BaHgSnS4 [Pnn2] | r²SCAN+rVV10 | energy above hull 3 meV/atom | cohesive energy 3.72 eV/atom | density 4.98 g/cm³ | formation energy with spin-orbit coupling -1.047 eV/atom [measured: BaHgSnS4 (β, orthorhombic): density = 5.01 g/cm³ (calculated from X-ray cell)]
triclinic C20H16Cu2N4O21V8 [P-1] | r²SCAN+rVV10 | elastic constant (C44) 10.9 GPa | elastic constant (C55) 18.6 GPa | elastic constant (C66) 15.3 GPa | elastic constant (C14) 3.0 GPa | elastic constant (C15) 9.7 GPa | elastic constant (C16) -2.7 GPa
orthorhombic strontium copper fluoride (Sr2CuF6) [Cmce] | DFT-r2SCAN | distance to the next valence band of its spin 0.00 eV | distance to the valence top of the other spin 0.02 eV
cubic La4SeS3 [Pm-3m] | r²SCAN+rVV10 | interband ε2 (0.5 eV) 8.2 | interband ε2 (0.75 eV) 4.8 | interband ε2 (1 eV) 2.9 | interband ε2 (1.25 eV) 2.0 | interband ε2 (1.5 eV) 1.8 | interband ε2 (2 eV) 1.6